DFT results

Task: estimate the SevenNet-l3i5 (machine-learned potential) result for Mn₃Mg₃Se₂Te₄ [Cm].
Answer: compression modulus 38 GPa

Task: estimate the r2SCAN meta-GGA result for TiIrCu₄ [F4̄3m].
Answer: compression modulus 202 GPa

Task: estimate the PET-OMat-S (machine-learned potential) result for Ta₅Al [C2/m].
Answer: compression modulus 168 GPa

Q: What does GFN1-xTB (tight binding) give for Ag9Pt [Pmmm]?
A: The compression modulus is 121 GPa.

Q: What does MACE-MPA-0 (machine-learned potential) give for TaZr₃SnO₁₀ [R3m]?
A: The compression modulus is 183 GPa.

Task: estimate the EAM (force field) result for Mo₅W₄Al [P4/mmm].
Answer: compression modulus 240 GPa

Q: What does DFT (PBEsol) give for LaAsSb [P4/nmm]?
A: The compression modulus is 69 GPa.

Task: estimate the HSE06 hybrid DFT result for WNi₃ [Pmmn].
Answer: compression modulus 273 GPa

Q: What does MACE-MPA-0 (machine-learned potential) give for Zr₄CrS₄ [I4/m]?
A: The compression modulus is 99 GPa.

Q: What does DFT (PBEsol) give for ZrCo5 [Cmmm]?
A: The compression modulus is 201 GPa.

Task: estimate the MACE-MPA-0 (machine-learned potential) result for Ga₄BAs₄Sb [R3m].
Answer: compression modulus 66 GPa

Task: estimate the PET-OMat-S (machine-learned potential) result for Y₂Ir₂Co [Immm].
Answer: compression modulus 125 GPa

Q: What does DFT (PBEsol) give for Cu₂Ge₃ [P6₃/mmc]?
A: The compression modulus is 102 GPa.

Q: What does HSE06 hybrid DFT give for Sc₃Al [Pm3̄m] (on the lattice of Sc3Sn)?
A: The compression modulus is 56 GPa.

Task: estimate the rVV10 result for Cu₂Te₃ [R3̄m].
Answer: compression modulus 55 GPa

Task: estimate the DFT (PBEsol) result for Pb3Sn3S4Se2 [P3m1].
Answer: compression modulus 58 GPa

Task: estimate the DFT (PBEsol) result for AuAg [P2₁/m].
Answer: compression modulus 145 GPa

Q: What does DFT (PBEsol) give for elemental lithium [I4/mmm]?
A: The compression modulus is 14 GPa.
As measured, Li (Im-3m) has a bulk modulus of 11.8 GPa (298 K, isothermal).

Task: estimate the rVV10 result for Ti₂Re₂S₇Te [Pm] (on the lattice of W2Re2S7Te).
Answer: compression modulus 51 GPa

Task: estimate the PET-OMat-S (machine-learned potential) result for MnIn₂ [P4/mmm].
Answer: compression modulus 135 GPa

Task: estimate the PET-OMAD-S (machine-learned potential) result for HfZr₃Ti₃Al [P3m1].
Answer: compression modulus 99 GPa

Q: What does EAM (force field) give for Ti₃Co₅ [P4/mmm]?
A: The compression modulus is 143 GPa.

Q: What does r2SCAN meta-GGA give for Pd₆Pt [C2/m] (on the lattice of Rh6Pt)?
A: The compression modulus is 286 GPa.

Q: What does EAM (force field) give for Cu₅Co₃PtNi [P4mm]?
A: The compression modulus is 152 GPa.